Computed values

Mo2STe3 (space group C2/m), sheet, 3 layers
functional: HISS+SOC
remark: doubtful
ionization potential: 5.37 eV

Zn₄Cd₄SSe₇ (space group Pm), Hg_Cd center (site 4 of 4), 1 out of 8
functional: GW (G0W0 from r2SCAN)
calculated largest energy gap near the Fermi level: 1.566 eV
calculated E_LUMO − E_HOMO: 1.566 eV

RhRuSrP₂ (space group I-4m2), (100) surface plane, thickness t = 7.9 Å
functional: vdW-DF3-opt2
electron work function: 4.43 eV

alpha-ZrNCl (space group Pmmn), sheet, 1 layer
functional: r2SCAN+D3(BJ)
E_vac − E_CBM: 4.49 eV

AgCo₅Ti₄ (space group P4/mmm), (110) surface plane, thickness t = 8.4 Å
functional: BEEF-vdW
density of electronic states g(E) within roughly 0.2 eV on either side of the Fermi level: 0.741 states/eV per atom

Al6N2P3As (space group Cm), neutral P vacancy (site 2 of 3), 36-atom cell
functional: r2SCAN+D4
calculated largest energy gap near the Fermi level: 0.664 eV
calculated E_LUMO − E_HOMO: 0.000 eV

SrBi2O6 (space group P-31m), neutral Sr-on-Bi antisite, 27-atom cell, from the pure elements
functional: WC
remark: doubtful: it includes the strain energy of another functional's geometry
E_form: 1.40 eV

TaZrSrBaO₆ (space group F-43m)
functional: MACE-MPA-0 (machine-learned potential)
heat of formation: -3.19 eV per atom

Sr2CaO3 (space group Fddd), Sb substituting for Ca, 1 in 4
functional: r2SCAN
lattice constant a: 7.182 Å
b lattice parameter: 10.14 Å
lattice parameter c: 21.56 Å
⟨d⟩ from the doped site to its 6 NNs: 2.474 Å
change in average atomic volume: 1.366 %

Mg3AuZn2 (space group P4/mmm), (110) surface, 9.3 Å film
functional: PET-OMat-S (machine-learned potential)
γ_surf: 0.67 J/m^2

WTa (space group Fd-3m), (311) surface plane, thickness t = 5.8 Å
functional: PBEsol
density of electronic states g(E) within roughly 0.2 eV on either side of the Fermi level: 1.231 states/eV per atom

thenardite-type Cd₂SiO₄, (001) surface plane, thickness t = 11.8 Å
functional: MS-B86bl
E_vac − E_CBM: 4.92 eV

ordered AlAs₀.₅Sb₀.₅ (space group I-42d), Pb_Al center, 1 out of 20
functional: PBEsol
substitution energy E_sub: 1.54 eV

SnInNi₂Co₂Sb₂ (space group Pmm2)
functional: HISS
bulk elastic modulus: 135 GPa

Sn₃ZrS₇Se (space group P1), Br_S center (site 3 of 7), 1 out of 14
functional: r2SCAN+D3(BJ)
lattice constant a: 3.685 Å
b lattice parameter: 6.499 Å
lattice parameter c: 12.55 Å
⟨d⟩ from the doped site to its 3 NNs: 2.849 Å
change in average atomic volume: 2.251 %

VNbF₆ (space group Fm-3m), Hf_Nb center, 1 out of 4
functional: LDA
remark: not the ground state
density of electronic states g(E) within roughly 0.4 eV on either side of the Fermi level: 0.600 states/eV per atom
DOS spin polarization near E_F: -17.05 %
total magnetization of the cell: 8.994 μ_B
largest on-site spin moment: 2.301 μ_B

Zr2GaC (space group R3m), Ge substituting for Ga, 1 in 7
functional: PBEsol
density of electronic states g(E) within roughly 0.4 eV on either side of the Fermi level: 0.423 states/eV per atom

GaAl₂InAs₂Sb₂ (space group Cm)
functional: HSE06
volume: 27.2 Å^3/atom

ordered PbS₀.₅Se₀.₅ (space group Cm)
functional: r2SCAN
heat of formation: -0.68 eV per atom

NaTaOCl4 (space group C2/m), sheet, 2 layers
functional: HSE06+D3
⟨d_NN⟩: 2.313 Å
thickness between the outermost atoms: 10.28 Å

TaNi2Al (space group Fm-3m), (110) surface, 10.5 Å film
functional: SevenNet-l3i5 (machine-learned potential)
γ_surf: 1.74 J/m^2

TaWCo9Cu (space group R3m), Nb substituting for Ta, 1 in 4
functional: r2SCAN
density of electronic states g(E) within roughly 0.4 eV on either side of the Fermi level: 0.743 states/eV per atom
DOS spin polarization near E_F: -60.86 %
total magnetization of the cell: 38.96 μ_B
largest on-site spin moment: 1.641 μ_B

RbUAuSe3 (space group Cmcm), (110) surface, 7.9 Å film
functional: r2SCAN
ionization potential: 4.67 eV

Ru₃Ba₂O₁₀ (space group P-1), V_O⁰ center (site 2 of 4), 30-atom simulation cell
functional: r2SCAN-L
density of electronic states g(E) within roughly 0.4 eV on either side of the Fermi level: 0.565 states/eV per atom